{"formula": "rhombohedral CNZr₂ (112̄0) surface", "sg": "R3̄m", "case": "9.8-Å-thick slab", "xc": "PBEsol", "surface formation energy [J m⁻²]": 3.26}
{"formula": "B1 AlN (001) surface", "case": "10.1-Å-thick slab", "xc": "LDA", "remark": "doubtful: it includes the strain energy of another functional's geometry", "surface formation energy [J m⁻²]": 1.71}
{"formula": "L10 MnGa", "sg": "P4/mmm", "case": "(110) surface, 5.8 Å film", "xc": "PBE", "surface formation energy [J m⁻²]": 1.43}
{"formula": "rhombohedral Be₃CdS₂Te₂ (112̄0) surface", "sg": "R3m", "case": "5.9-Å-thick slab", "xc": "MACE-MPA-0 (machine-learned potential)", "surface formation energy [J m⁻²]": 0.28}
{"formula": "tetragonal intermetallic Mn₂IrAu (110) surface", "sg": "P4/mmm", "case": "4.0-Å-thick slab", "xc": "PBE", "remark": "not the ground state; doubtful: it includes the strain energy of another functional's geometry", "surface formation energy [J m⁻²]": 1.90}
{"formula": "YNbO4", "sg": "P2/c", "case": "(001) surface, 5.3 Å film", "xc": "LDA", "remark": "doubtful: it includes the strain energy of another functional's geometry", "surface formation energy [J m⁻²]": 1.30}
{"formula": "Na2Au", "sg": "I4/mcm", "case": "(101) surface, 4.3 Å film", "xc": "LDA", "surface formation energy [J m⁻²]": 0.48}
{"formula": "monoclinic intermetallic NbW (001) surface", "sg": "P2₁/m", "case": "21.2-Å-thick slab", "xc": "PET-MAD-S 1.6 (machine-learned potential)", "surface formation energy [J m⁻²]": 2.86}
{"formula": "auricupride (AuCu₃)", "case": "(111) slab, 8.6-Å-thick slab", "xc": "SCAN", "remark": "doubtful: it includes the strain energy of another functional's geometry", "surface formation energy [J m⁻²]": 1.34}
{"formula": "TiMoN", "sg": "Imma", "case": "(110) surface, 5.9 Å film", "xc": "PBEsol", "surface formation energy [J m⁻²]": 2.88}
{"formula": "B2 HgLi (110) surface", "case": "6.9-Å-thick slab", "xc": "MACE-MPA-0 (machine-learned potential)", "surface formation energy [J m⁻²]": 0.51}
{"formula": "CuSe2", "sg": "Pnnm", "case": "(100) surface, 5.0 Å film", "xc": "PET-OMat-S (machine-learned potential)", "surface formation energy [J m⁻²]": 0.36}
{"formula": "trigonal C₂MoSi (112̄0) surface", "sg": "P3m1", "case": "7.8-Å-thick slab", "xc": "PET-MAD-S 1.6 (machine-learned potential)", "surface formation energy [J m⁻²]": 1.95}
{"formula": "rutile GeO₂ (100) surface", "sg": "P4₂/mnm", "case": "8.8-Å-thick slab", "xc": "PET-OMat-S (machine-learned potential)", "surface formation energy [J m⁻²]": 0.84}
{"formula": "V2MnFe", "sg": "P4/mmm", "case": "(110) surface, 6.0 Å film", "xc": "PBE", "remark": "doubtful: it includes the strain energy of another functional's geometry", "surface formation energy [J m⁻²]": 2.72}
{"formula": "trigonal magnesium cadmium zinc oxide (MgCdZnO₃)", "sg": "P3m1", "case": "(112̄0) slab, 8.3-Å-thick slab", "xc": "PBEsol", "surface formation energy [J m⁻²]": 0.94}